{"compound": "PdSi", "space_group": "P213", "system": "(001) surface, 9.8 Å film", "method": "optB88-vdW", "density of states within about 0.2 eV of the Fermi level [states/eV per atom]": 0.379}